DFT results

* MgCu2-type Os2Pr: DFT (r2SCAN) real relative permittivity (n² − k²) at 633 nm -21, imaginary part of the dielectric function at 633 nm 37